{"formula": "amorphous HfO2 initially with 6.7 OH per nm², after 0.8 per nm² of the OH were replaced with Cl", "case": "recoil ejection of HfCl from the surface, kick along the outward normal to the group HfCl as a whole, which has 6 Hf-O bonds to the surface and whose Hf lies 2.19 Å below the highest atom, 1.19 nm² cell at 0 K, one trajectory after a recoil of 14.72 eV", "xc": "r2SCAN molecular dynamics", "remark": "may be off, as the trajectory didn't conserve energy well; a learned potential made the glass", "ejection angle from the surface normal as the HfCl(OH)4 clears the surface [degrees]": 12, "translational kinetic energy of HfCl(OH)4 parallel to the surface at the moment of escape [eV]": 0.12, "ro-vibrational KE of HfCl(OH)4 upon detachment from the surface [eV]": 1.39, "total kinetic energy of the slab atoms at the moment the HfCl(OH)4 comes clear [eV]": 1.02, "maximum slab-atom displacement d_max as the HfCl(OH)4 clears the surface [Å]": 0.85}
{"formula": "initially bare wurtzite ZnO(10-10), then modified (O replaced by 2 Cl: 1.5 per nm²)", "case": "recoil ejection of Zn from the surface, kick along the outward normal to the Zn atom, which has 2 Zn-O and 2 Zn-Cl bonds to the surface and lies 2.85 Å below the highest atom, 1.34 nm² cell at 0 K, one trajectory after a recoil of 13.85 eV", "xc": "r2SCAN molecular dynamics", "ejection angle from the surface normal as the ZnCl clears the surface [degrees]": 4, "translational kinetic energy of ZnCl parallel to the surface at the moment of escape [eV]": 0.01, "ro-vibrational KE of ZnCl upon detachment from the surface [eV]": 0.07, "total kinetic energy of the slab atoms at the moment the ZnCl comes clear [eV]": 1.49, "maximum slab-atom displacement d_max as the ZnCl clears the surface [Å]": 1.45}